Calculated properties

The complex formed by a Ga vacancy and B incorporated on the Ga sublattice in gallium arsenide (GaAs) (charge -2, spin 1/2, about Cs symmetry, nucleus: As with 1 B at 2.13 Å and 2 Ga at 2.50 Å, with the most spin) was studied in r²SCAN on HSE06 geometries (remark: the isotropic part lacks core polarization; in a test radical the isotropic part was over 25% off the all-electron value), where its isotropic part of the ⁷⁵As hyperfine interaction equals 256 MHz and its axial hyperfine interaction parameter b for ⁷⁵As (where A∥ = a + 2b) equals 173 MHz.